Computed values

| Compound | Symmetry | Theory | Remark | Energy of mixing from AgAlO2 and AuAlO2 in the P63/mmc structure [meV/atom] |
|---|---|---|---|---|
| AgAu3Al4O8 | Imm2 | AM05 | doubtful: it includes the strain energy of another functional's geometry | -6.262 |